Simulation summary

We ran hybrid DFT (HSE06) on In substituting for Ga in Mg3Ru3Ga2B [P31m] (1 in 6) (remark: doubtful: it includes the strain energy of another functional's geometry) and found that its energy of substitution is 1.05 eV. We ran BEEF-vdW on Lu-site In in M-type LuTaO4 [C2/c] (site fraction 1/4) and found that its energy of substitution is 5.90 eV.